- Co2 Ga1 Mn1 (#123): r²SCAN mass per unit volume 8.52 g/cm³, ΔE vs. competing phases 32 meV/atom, cohesive energy (E$_{coh}$) 4.07 eV/atom, density of states at the Fermi level 0.44 per eV per atom
- In1 N2 Y1 (#33): derived from a search for surface states (r2SCAN) (remark: may differ on a face or cut of like energy) bulk bandgap retention at the surface with a semilocal functional 70 %